1. hydroxylated α-Al2O3(0001) surface with 15.3 bridging OH groups per nm², band of the O-H stretch of OH bonded to two Al (one mode per cell) at the reacting site after the step O-SiMe3* + TiCl4 → O-TiCl3* + SiMe3Cl (earlier: SiMe3(NMe2) binds at O-H and loses NMe2 as HNMe2), cell area 1.4 nm²: DFT (PBEsol) (remark: the product may have lower forms) mean bond distance of the stretching bonds 0.969 Å
2. Cu [Fm-3m], ordered Ti-for-Cu substitution (1 per 16 Cu sites), neutral Im-3m Cu15Ti cell, [110] uniaxial tensile loading, all other stresses relaxed to zero: DFT (r2SCAN) ε_trans along [001] at ε_axial = +1% -0.9 %, ε_trans along [001] at ε_axial = +2.5% -2.3 %, ε_trans along [001] at ε_axial = +5% -4.8 %, ε_trans along [001] at ε_axial = +6.2% -6.3 %, ε_trans along [001] at ε_axial = +7.5% -7.9 %, ε_trans along [001] at ε_axial = +10% -12.2 %